DFT results

r2SCAN+rVV10 predicts that HgCd3Se4 in P-43m has a bulk modulus B_0 of 54 GPa.

DFT (r2SCAN) predicts that SnHfY in #129 has a Hf atomic magnetic moment μ(Hf) of 0.07 Bohr magnetons.

DFT (r2SCAN) predicts that MnTiB in #189 has a Ti atomic magnetic moment μ(Ti) of -0.36 Bohr magnetons and a Mn atomic magnetic moment μ(Mn) of 2.07 Bohr magnetons.

r2SCAN+rVV10 predicts that ordered PbTe0.8Se0.2 in #139 has a theoretical energy gap of 0.71 eV.

r2SCAN+U shifted to the HSE06 gap gives PaCr2NiO8 in #119 a theoretical energy difference ΔE (absorption onset minus band gap) of 0.42 eV, a direct-transition absorption onset at α = 10 × 10⁴ cm⁻¹ of 2.72 eV, a direct optical absorption coefficient α at λ = 589 nm of 0.097 per μm and a limiting efficiency of a 0.5-micrometre-thick solar cell based on the direct absorption spectrum of 13.8 %.

DFT (r2SCAN) predicts that Ga5Y3 in #63 has an orbital-resolved DOS at E_F for Y 4d (eV⁻¹ per Y atom) of 0.72, an orbital-resolved DOS at E_F for Ga 4s (eV⁻¹ per Ga atom) of 0.030 and an orbital-resolved DOS at E_F for Ga 4p (eV⁻¹ per Ga atom) of 0.29.

DFT (r2SCAN) predicts that MnScGe in #189 has an abs(C_Q) for Mn of 19.3 MHz and a highest Mn NQR frequency of 5.66 MHz.

DFT (r2SCAN) gives GaFeZr in #74 a net magnetic moment μ of 0.48 μB per atom.